Simulation summary

GeSi3O8 (P3), at 3 GPa / r2SCAN / a 4.898 angstrom / unit-cell edge length c 8.698 angstrom / volumetric mass density 2.618 g/cm3 / mean NN distance 1.612 angstrom / minimum distance from Si to its nearest neighbors 1.593 angstrom / longest Si–X distance (X = first-shell neighbor) 1.615 angstrom